Calculated properties

rev-vdW-DF2 predicts that the band of the Hf-O stretch of OH bonded to Hf (mixed with the bend of OH bonded to Hf; the 3rd highest in wavenumber of 3 such; 2 modes per cell) at the reacting site before the step Hf-O-H* + ZnEt2 → Hf-O-ZnEt* + C2H6 (earlier: HfCl4 binds at O-H and loses Cl as HCl, then H2O replaces the grafted group's Cl with OH, releasing HCl (three times)) on low-cristobalite SiO₂(101) (single-silanol coverage: 4.9 nm⁻²) (cell covering 1.6 square nanometres) (remark: not checked against measurements) has a surface-normal component of the infrared intensity per cell of 5.9 km/mol.